First-principles data

Q: What does r²SCAN give for FeCo5Ni2 (space group I4/mmm)?
A: The density of states within about 0.2 eV of the Fermi energy is 0.940 states/eV per atom, the spin polarization P close to the Fermi level is -71.68 % and the largest atomic spin magnetic moment is 2.900 μ_B.

Task: estimate the r²SCAN+SOC result for the Sr$_2$CuSi (11$\bar{2}$0) surface (space group R3m) (thickness t = 8.3 Å).
Answer: density of states within about 0.2 eV of the Fermi energy 0.666 states/eV per atom

Q: What does HSEsol give for the Ti$_3$Ru (010) surface (space group Immm) (thickness t = 8.9 Å)?
A: The density of states within about 0.2 eV of the Fermi energy is 0.666 states/eV per atom.

Q: What does HSE12+SOC give for the TaVW$_4$ (110) surface (space group P4/mmm) (thickness t = 8.9 Å)?
A: The density of states within about 0.2 eV of the Fermi energy is 0.411 states/eV per atom.

Q: What does r²SCAN give for the SrAu$_6$Si (10$\bar{1}$0) surface (space group R$\bar{3}$m) (thickness t = 7.7 Å)?
A: The density of states within about 0.2 eV of the Fermi energy is 0.280 states/eV per atom.

Q: What does r²SCAN give for the ZrIr (001) surface (space group Cmcm) (thickness t = 8.6 Å)?
A: The density of states within about 0.2 eV of the Fermi energy is 0.710 states/eV per atom.

Task: estimate the r²SCAN result for the La$_2$ScAg (110) surface (space group P4mm) (thickness t = 10.0 Å).
Answer: density of states within about 0.2 eV of the Fermi energy 1.198 states/eV per atom

Q: What does HSE06 give for the Fe$_5$CoNi$_4$ (110) surface (space group P4/mmm) (thickness t = 5.2 Å)?
A: The density of states within about 0.2 eV of the Fermi energy is 0.231 states/eV per atom and the largest atomic spin magnetic moment is 3.422 μ_B.

Q: What does MS0 give for the WNi$_2$Cu (110) surface (space group P4/mmm) (thickness t = 5.6 Å)?
A: The density of states within about 0.2 eV of the Fermi energy is 0.590 states/eV per atom.

Q: What does PBEsol give for the Hf$_2$WTiC$_4$ (11$\bar{2}$0) surface (space group R3m) (thickness t = 7.9 Å)?
A: The density of states within about 0.2 eV of the Fermi energy is 0.324 states/eV per atom.

Q: What does SCAN+rVV10 give for La3ZnN (space group R-3c)?
A: The density of states within about 0.2 eV of the Fermi energy is 0.433 states/eV per atom.

Task: estimate the HSE06 result for Ru$_3$Ni (space group P$\bar{6}$m2).
Answer: density of states within about 0.2 eV of the Fermi energy 0.598 states/eV per atom and average v$_F$ 6.203 10⁵ m/s